* AlInS2Te [Cm, no. 8]: MACE-MPA-0+D3(BJ) (machine-learned potential) G_Hill 16.39 GPa, modulus of elasticity (Hill average) 42.90 GPa, ω_max(Γ) of the simulation cell 461.2 1/cm, energy of mixing ΔE_mix (reference states: InAlS3 and InAlTe3, both in space group Cmc21) 52.41 meV/atom, ν (Hill average) 0.309
* Ca2Pd6Sn [P-3, no. 147], neutral palladium monovacancy, 27 atoms per supercell, pure elements as reference: SevenNet-l3i5 (machine-learned potential) formation enthalpy 1.01 eV
* C5TiZr4 [C2/m, no. 12], hafnium at the zirconium position (site 1 of 2), 1-in-12 replacement: r2SCAN+SOC mean density of states in a window of roughly ±0.4 eV centred on EF 0.142 states/eV per atom
* K2ZnSi2O6 [C2221], S substituting for O (site 4 of 4), 1 in 24: HSE cell parameter a 6.443 Å, cell length b 9.712 Å, cell parameter along the c axis 10.51 Å, average distance from the impurity site to its closest neighbour 2.086 Å, atomic volume change ΔΩ/Ω0 2.770 %
* BaGe2Ru2 [Fddd, no. 70], (100) surface, 6.3 Å thin film: HSE mean density of states in a window of roughly ±0.2 eV centred on EF 0.306 states/eV per atom
* CuNiYZn [R3m, no. 160]: r²SCAN cell parameter a 4.153 Å, cell parameter along the c axis 13.55 Å, theoretical density 6.807 g/cm³, average nearest-neighbor distance ⟨dNN⟩ 2.516 Å, smallest interatomic separation 2.426 Å
* As2GaIn2Sb [Pmm2, no. 25], neutral arsenic monovacancy (site 3 of 4), 24 atoms per supercell, pure elements as reference: r²SCAN formation enthalpy 2.70 eV
* Al4As7In3 [Cm, no. 8], neutral arsenic monovacancy (site 5 of 7), 42 atoms per supercell, pure elements as reference: LDA (remark: doubtful: it includes the strain energy of another functional's geometry) formation enthalpy 2.63 eV
* In3GaAs3Sb [R3m], neutral In-on-Sb antisite, 32-atom cell, from the pure elements: PET-MAD-S 1.6 (machine-learned potential) formation enthalpy 1.76 eV
* In2Te [C2/m, no. 12]: r²SCAN (remark: doubtful: it includes the strain energy of another functional's geometry) ΔEf -0.25 eV atom⁻¹; vs experimental value: In2Te (phase not stated): formation enthalpy -19 kcal/mol (298 K)
* BaInPd [C2/m, no. 12], (110) surface, 8.8 Å thin film: HSE (remark: doubtful: it includes the strain energy of another functional's geometry) γ_surf 0.78 J m⁻²
* KNa2P, (110) slab, thickness t ≈ 8 Å (ordered-cell indices), In substitution at the outermost Na sites: HSE12 theoretical VBM–CBM gap 0.00 eV
* SnSi2 [P2/m], neutral Si vacancy (site 1 of 4), 24-atom cell: r²SCAN theoretical occupied-unoccupied gap 0.000 eV
* Hf2IrPd [C2/m], (001) surface, 19.9 Å film: r²SCAN mean density of states in a window of roughly ±0.2 eV centred on EF 0.634 states/eV per atom
* ClOTl [Pmmn, no. 59], freestanding sheet, 3 ML: r2SCAN+D3(BJ) cleavage energy Ecl 0.22 J m⁻²
* AlInTe3 [P2_1/c, no. 14], (001) surface, 11.1 Å thin film: r²SCAN conduction band minimum below the vacuum level 4.22 eV